DFT results

compound; space group; functional; remark; hole mass (harmonic mean over directions) [m_e]
YTiNO2; I212121; WC; -; 0.860
WSc₂N₄; Fddd; TASK; -; 0.963
ZnSiO3; R3c; mBEEF; -; 1.990
GeTiO₃; P2₁/m; r2SCAN+rVV10; doubtful; 1.449